{"formula": "NaTl2InBr4", "sg": "P2/m, monoclinic", "xc": "r2SCAN+rVV10", "mean Bader charge (Na) [e]": 0.88, "mean Bader charge (Tl) [e]": 0.66, "mean Bader charge (In) [e]": 0.71, "mean Bader charge (Br) [e]": -0.73}
{"formula": "TlBaPaS4", "sg": "I4mm", "xc": "r2SCAN+rVV10", "mean Bader charge (Tl) [e]": 0.66, "mean Bader charge (Ba) [e]": 1.55, "mean Bader charge (Pa) [e]": 2.32, "mean Bader charge (S) [e]": -1.13}
{"formula": "La6SnBi2Te3", "sg": "C2/m, monoclinic", "xc": "r2SCAN+rVV10", "mean Bader charge (La) [e]": 1.54, "mean Bader charge (Sn) [e]": -1.82, "mean Bader charge (Bi) [e]": -1.61, "mean Bader charge (Te) [e]": -1.39}
{"formula": "Ta2NbPt3", "sg": "Pmma, orthorhombic", "xc": "r²SCAN", "mean Bader charge (Ta) [e]": 1.17, "mean Bader charge (Nb) [e]": 1.21, "mean Bader charge (Pt) [e]": -1.18}
{"formula": "Mn3FeS4", "sg": "P-43m, cubic", "xc": "r²SCAN", "mean Bader charge (Mn) [e]": 1.18, "mean Bader charge (Fe) [e]": 0.82, "mean Bader charge (S) [e]": -1.09}
{"formula": "Ba3Mn3N5", "sg": "P-1, triclinic", "xc": "r²SCAN", "mean Bader charge (Ba) [e]": 1.34, "mean Bader charge (Mn) [e]": 1.17, "mean Bader charge (N) [e]": -1.51}
{"formula": "Y2AgAu3Al4", "sg": "P-4m2, tetragonal", "xc": "r²SCAN", "mean Bader charge (Y) [e]": 1.76, "mean Bader charge (Ag) [e]": -1.23, "mean Bader charge (Au) [e]": -2.87, "mean Bader charge (Al) [e]": 1.58}
{"formula": "HoBe13", "sg": "Fm-3c", "xc": "r²SCAN", "mean Bader charge (Ho) [e]": 1.51, "mean Bader charge (Be) [e]": -0.12}
{"formula": "LiLa2FeO6", "sg": "R-3, rhombohedral", "xc": "r2SCAN+U", "mean Bader charge (Li) [e]": 0.90, "mean Bader charge (La) [e]": 2.17, "mean Bader charge (Fe) [e]": 1.98, "mean Bader charge (O) [e]": -1.20}
{"formula": "C6H5O3N", "sg": "P21", "xc": "r2SCAN+rVV10", "mean Bader charge (C) [e]": 0.58, "mean Bader charge (H) [e]": 0.32, "mean Bader charge (O) [e]": -1.24, "mean Bader charge (N) [e]": -1.37}
{"formula": "Sr2InGaN", "sg": "P2_1/m, monoclinic", "xc": "r2SCAN+rVV10", "mean Bader charge (Sr) [e]": 1.40, "mean Bader charge (In) [e]": -0.94, "mean Bader charge (Ga) [e]": -0.05, "mean Bader charge (N) [e]": -1.80}
{"formula": "Y2Cu3Ga4Al", "sg": "P-4m2", "xc": "r²SCAN", "mean Bader charge (Y) [e]": 1.70, "mean Bader charge (Cu) [e]": -0.67, "mean Bader charge (Ga) [e]": -0.67, "mean Bader charge (Al) [e]": 1.30}
{"formula": "C20H32Ag2N6O6P2", "sg": "P-1, triclinic", "xc": "r2SCAN+rVV10", "mean Bader charge (Ag) [e]": 0.46, "mean Bader charge (C) [e]": 0.27, "mean Bader charge (P) [e]": 1.63, "mean Bader charge (O) [e]": -1.26, "mean Bader charge (N) [e]": -1.06, "mean Bader charge (H) [e]": 0.13}
{"formula": "Ca4CeN4", "sg": "C2/m, monoclinic", "xc": "r²SCAN", "mean Bader charge (Ca) [e]": 1.40, "mean Bader charge (Ce) [e]": 1.96, "mean Bader charge (N) [e]": -1.89}
{"formula": "CaSc2Cu4Si4", "sg": "Immm, orthorhombic", "xc": "r²SCAN", "mean Bader charge (Ca) [e]": 1.34, "mean Bader charge (Sc) [e]": 1.57, "mean Bader charge (Cu) [e]": -0.35, "mean Bader charge (Si) [e]": -0.78}
{"formula": "Zn6VO4(PO4)3", "sg": "P1, triclinic", "xc": "r²SCAN", "mean Bader charge (Zn) [e]": 1.41, "mean Bader charge (V) [e]": 2.28, "mean Bader charge (P) [e]": 3.88, "mean Bader charge (O) [e]": -1.40}
{"formula": "MoFe4Pt5", "sg": "P4/mmm, tetragonal", "xc": "r²SCAN", "mean Bader charge (Mo) [e]": 0.88, "mean Bader charge (Fe) [e]": 0.76, "mean Bader charge (Pt) [e]": -0.78}
{"formula": "WSe4Cl", "sg": "P-1, triclinic", "xc": "r2SCAN+rVV10", "mean Bader charge (W) [e]": 1.35, "mean Bader charge (Se) [e]": -0.20, "mean Bader charge (Cl) [e]": -0.55}
{"formula": "FrK2At3", "sg": "P-3m1, trigonal", "xc": "r2SCAN+rVV10", "mean Bader charge (Fr) [e]": 0.79, "mean Bader charge (K) [e]": 0.82, "mean Bader charge (At) [e]": -0.81}
{"formula": "SrCeV2O8", "sg": "I-4m2", "xc": "r²SCAN", "mean Bader charge (Sr) [e]": 1.66, "mean Bader charge (Ce) [e]": 2.49, "mean Bader charge (V) [e]": 2.25, "mean Bader charge (O) [e]": -1.08}
{"formula": "Y4RhSeS2", "sg": "P2/m, monoclinic", "xc": "r²SCAN", "mean Bader charge (Y) [e]": 1.75, "mean Bader charge (Rh) [e]": -2.22, "mean Bader charge (Se) [e]": -1.55, "mean Bader charge (S) [e]": -1.61}
{"formula": "Pd4Ag", "sg": "Immm, orthorhombic", "xc": "r²SCAN", "mean Bader charge (Pd) [e]": -0.03, "mean Bader charge (Ag) [e]": 0.14}
{"formula": "Lu2Au2Sn", "sg": "P42/mnm", "xc": "r²SCAN", "mean Bader charge (Lu) [e]": 1.71, "mean Bader charge (Au) [e]": -1.51, "mean Bader charge (Sn) [e]": -0.40}
{"formula": "Ag2BiSbTe4", "sg": "I-4m2, tetragonal", "xc": "r2SCAN+rVV10", "mean Bader charge (Ag) [e]": 0.24, "mean Bader charge (Bi) [e]": 0.73, "mean Bader charge (Sb) [e]": 0.51, "mean Bader charge (Te) [e]": -0.43}
{"formula": "La13Au2", "sg": "P-1, triclinic", "xc": "r²SCAN", "mean Bader charge (La) [e]": 0.30, "mean Bader charge (Au) [e]": -1.93}
{"formula": "Ca2Ag3ZnGa4", "sg": "P-4m2, tetragonal", "xc": "r²SCAN", "mean Bader charge (Ca) [e]": 1.42, "mean Bader charge (Ag) [e]": -0.74, "mean Bader charge (Zn) [e]": -0.12, "mean Bader charge (Ga) [e]": -0.13}
{"formula": "LiCo(CO3)2·4H2O", "sg": "Cc, monoclinic", "xc": "r2SCAN+U+rVV10", "mean Bader charge (Li) [e]": 0.90, "mean Bader charge (Co) [e]": 1.54, "mean Bader charge (H) [e]": 0.63, "mean Bader charge (C) [e]": 2.36, "mean Bader charge (O) [e]": -1.22}
{"formula": "La8AuGa2", "sg": "C2/m, monoclinic", "xc": "r²SCAN", "mean Bader charge (La) [e]": 0.70, "mean Bader charge (Au) [e]": -2.05, "mean Bader charge (Ga) [e]": -1.78}
{"formula": "calcium monosilicide (CaSi)", "sg": "Pnma, orthorhombic", "xc": "r²SCAN", "mean Bader charge (Ca) [e]": 1.33, "mean Bader charge (Si) [e]": -1.33}
{"formula": "Ca2SbF", "sg": "Cmce, orthorhombic", "xc": "r2SCAN+rVV10", "mean Bader charge (Ca) [e]": 1.46, "mean Bader charge (Sb) [e]": -2.03, "mean Bader charge (F) [e]": -0.89}
{"formula": "NaAuS4O14", "sg": "P2_1/c, monoclinic", "xc": "r²SCAN", "mean Bader charge (Na) [e]": 0.92, "mean Bader charge (Au) [e]": 1.33, "mean Bader charge (S) [e]": 3.95, "mean Bader charge (O) [e]": -1.29}
{"formula": "silver indium selenide (AgInSe2)", "sg": "Pna2_1, orthorhombic", "xc": "r2SCAN+rVV10", "mean Bader charge (Ag) [e]": 0.33, "mean Bader charge (In) [e]": 1.15, "mean Bader charge (Se) [e]": -0.74}